Simulation summary

[RPBE on rescaled r²SCAN geometries] one additional N atom incorporated in an amorphous Ru₅₀Ta₅₀ matrix, averaged over structural models, half occupation of the deepest site at equilibrium with ideal-gas N₂ (remark: not checked against measurements; a learned potential made the glass): lg(p_gas/bar) at 25 °C = -39.0, lg(p_gas/bar) at 100 °C = -29.3, lg(p_gas/bar) at 400 °C = -12.3
[RPBE on rescaled r²SCAN geometries] one additional O atom incorporated in an amorphous Ta₂N matrix, mean over cells, most stable site half filled in equilibrium with ideal triplet O2 gas (remark: not checked against measurements; the glass itself settled at a site, which makes this unsure; a most stable site has a host atom moved to another place, and a lower one may have been missed; a learned potential made the glass): lg(p_gas/bar) at 25 °C = -109.0, lg(p_gas/bar) at 100 °C = -85.2, lg(p_gas/bar) at 400 °C = -43.2
[RPBE on rescaled r²SCAN geometries] one additional F atom incorporated in an amorphous Ti₃₇Al₂₇C₃₆ matrix, averaged over structural models, half occupation of the deepest site at equilibrium with ideal-gas F₂ (remark: not checked against measurements; a cell of the glass isn't fully settled; the glass itself settled at a site, which makes this unsure; a site's energy may be too low, if the glass itself settled; a most stable site has a host atom moved to another place, and a lower one may have been missed; a learned potential made the glass): lg(p_gas/bar) at 25 °C = -104.6, lg(p_gas/bar) at 100 °C = -81.8, lg(p_gas/bar) at 400 °C = -41.6
[r2SCAN meta-GGA] an extra F atom in amorphous Ru50Ta50, mean over cells, most stable site half filled in equilibrium with ideal F2 gas (remark: not checked against measurements; a learned potential made the glass): lg(p_gas/bar) at 25 °C = -65.2, lg(p_gas/bar) at 100 °C = -50.4, lg(p_gas/bar) at 400 °C = -24.1
[RPBE on rescaled r²SCAN geometries] one additional O atom incorporated in an amorphous Ta₅₀Si₂₀N₃₀ matrix, mean over cells, most stable site half filled in equilibrium with ideal triplet O2 gas (remark: not checked against measurements; the glass itself settled at a site, which makes this unsure; a learned potential made the glass): lg(p_gas/bar) at 25 °C = -83.6, lg(p_gas/bar) at 100 °C = -64.9, lg(p_gas/bar) at 400 °C = -31.9
[r2SCAN meta-GGA] one additional N atom incorporated in an amorphous TiSi matrix, averaged over structural models, half occupation of the deepest site at equilibrium with ideal-gas N₂ (remark: not checked against measurements; a site's energy may be too low, if the glass itself settled; a learned potential made the glass): lg(p_gas/bar) at 25 °C = -67.0, lg(p_gas/bar) at 100 °C = -51.7, lg(p_gas/bar) at 400 °C = -24.7
[PBEsol on rescaled r²SCAN geometries] one additional O atom incorporated in an amorphous Ta₄N₅ matrix, mean over cells, most stable site half filled in equilibrium with ideal triplet O2 gas (remark: not checked against measurements; a most stable site has a host atom moved to another place, and a lower one may have been missed; a learned potential made the glass): lg(p_gas/bar) at 25 °C = -132.4, lg(p_gas/bar) at 100 °C = -103.9, lg(p_gas/bar) at 400 °C = -53.4
[PBEsol on rescaled r²SCAN geometries] an extra O atom in amorphous TiN, mean over cells, most stable site half filled in equilibrium with ideal triplet O2 gas (remark: not checked against measurements; a most stable site has a host atom moved to another place, and a lower one may have been missed; a learned potential made the glass): lg(p_gas/bar) at 25 °C = -148.7, lg(p_gas/bar) at 100 °C = -116.9, lg(p_gas/bar) at 400 °C = -60.7
[PBEsol on rescaled r²SCAN geometries] one additional F atom incorporated in an amorphous Ta₄N₅ matrix, averaged over structural models, half occupation of the deepest site at equilibrium with ideal-gas F₂ (remark: not checked against measurements; a most stable site has a host atom moved to another place, and a lower one may have been missed; a learned potential made the glass): lg(p_gas/bar) at 25 °C = -128.9, lg(p_gas/bar) at 100 °C = -101.3, lg(p_gas/bar) at 400 °C = -52.4
[RPBE on rescaled r²SCAN geometries] one additional H atom incorporated in an amorphous Pd₇₈Cu₆Si₁₆ matrix, averaged over structural models, half occupation of the deepest site at equilibrium with ideal-gas H₂ (remark: the same calculation in r2SCAN missed its lab check on diffusion barriers; leaves out a cell whose lowest site has an imaginary mode; a learned potential made the glass): lg(p_gas/bar) at 25 °C = 2.5, lg(p_gas/bar) at 100 °C = 3.3, lg(p_gas/bar) at 400 °C = 4.7
[RPBE on rescaled r²SCAN geometries] one additional F atom incorporated in an amorphous Ti₄₂Si₈N₅₀ matrix, averaged over structural models, half occupation of the deepest site at equilibrium with ideal-gas F₂ (remark: not checked against measurements; a most stable site has a host atom moved to another place, and a lower one may have been missed; a learned potential made the glass): lg(p_gas/bar) at 25 °C = -126.2, lg(p_gas/bar) at 100 °C = -99.1, lg(p_gas/bar) at 400 °C = -51.3
[PBEsol on rescaled r²SCAN geometries] one additional N atom incorporated in an amorphous TaN matrix, averaged over structural models, half occupation of the deepest site at equilibrium with ideal-gas N₂ (remark: not checked against measurements; the glass itself settled at a site, which makes this unsure; a most stable site has a host atom moved to another place, and a lower one may have been missed; a learned potential made the glass): lg(p_gas/bar) at 25 °C = -56.3, lg(p_gas/bar) at 100 °C = -43.1, lg(p_gas/bar) at 400 °C = -19.8
[PBEsol on rescaled r²SCAN geometries] an extra Cl atom in amorphous Ta36Si14N50, mean over cells, most stable site half filled in equilibrium with ideal Cl2 gas (remark: not checked against measurements; a most stable site has a host atom moved to another place, and a lower one may have been missed; the glass itself settled at a site, which makes this unsure; a learned potential made the glass): lg(p_gas/bar) at 25 °C = -27.0, lg(p_gas/bar) at 100 °C = -19.7, lg(p_gas/bar) at 400 °C = -7.0
[r2SCAN meta-GGA] one additional O atom incorporated in an amorphous Ir₄₅Ta₅₅ matrix, mean over cells, most stable site half filled in equilibrium with ideal triplet O2 gas (remark: not checked against measurements; a site's energy may be too low, if the glass itself settled; a learned potential made the glass): lg(p_gas/bar) at 25 °C = -115.8, lg(p_gas/bar) at 100 °C = -90.6, lg(p_gas/bar) at 400 °C = -46.0
[RPBE on rescaled r²SCAN geometries] an extra Cl atom in amorphous Ti37Al27C36, mean over cells, most stable site half filled in equilibrium with ideal Cl2 gas (remark: not checked against measurements; a site's energy may be too low, if the glass itself settled; a most stable site has a host atom moved to another place, and a lower one may have been missed; a learned potential made the glass): lg(p_gas/bar) at 25 °C = 3.7, lg(p_gas/bar) at 100 °C = 4.8, lg(p_gas/bar) at 400 °C = 6.5
[RPBE on rescaled r²SCAN geometries] one additional F atom incorporated in an amorphous TaN matrix, averaged over structural models, half occupation of the deepest site at equilibrium with ideal-gas F₂ (remark: not checked against measurements; a learned potential made the glass): lg(p_gas/bar) at 25 °C = -102.4, lg(p_gas/bar) at 100 °C = -80.1, lg(p_gas/bar) at 400 °C = -40.7